First-principles data

According to transition-state theory on ωB97M-V//r²SCAN+rVV10 with a CCSD(T) cluster correction, the etch step (*Si)2(*SiH)SiH + H2O(g) → (*Si)2(*SiH)Si(OH) + H2(g) (H2O replacing H) on Si(100)-(2×1) passivated with one H per dimer atom (two per dimer) (1.18 nm² cell) (remark: r2SCAN+rVV10 missed its lab check on barriers) has a lg(r/s⁻¹) per free surface site at 25 °C, starting from the gas at a pressure of 1 Torr of -24.2, a lg(r/s⁻¹) per free surface site at 250 °C, starting from the gas at a pressure of 1 Torr of -12.6, a lg(r/s⁻¹) per free surface site at 600 °C, starting from the gas at a pressure of 1 Torr of -6.3, a log10 k (k in s⁻¹) at 25 °C, starting from the adsorbed state of -18.5 and a log10 k (k in s⁻¹) at 250 °C, starting from the adsorbed state of -5.6.